Computed values

According to PBEsol ΔSCF on r2SCAN geometries, a substitutional As impurity at the O site (As_{O}) in monoclinic zirconia [P2_1/c] (charge -1, on the O site with 3 Zr at 2.05 to 2.16 Å, atom: Zr with 6 O at 2.07 to 2.35 Å and 1 As at 2.47 Å, 2.5 Å from the defect) (remark: such values missed their lab check, which had only other elements) has a Zr 3d XPS chemical shift relative to the defect-free host of -1.08 eV.